Simulation summary

Within r2SCAN with semicore states, an O atom (bonded to 2 In and 1 Ga at 1.80 to 2.17 Å) in a-InGaZnO$_4$ (cooling rate 270 K/ps) (pristine, quenched model 2) (remark: such values missed their lab check; a learned potential made the glass) is found to have a quadrupole coupling C_Q of ¹⁷O of 4.66 MHz.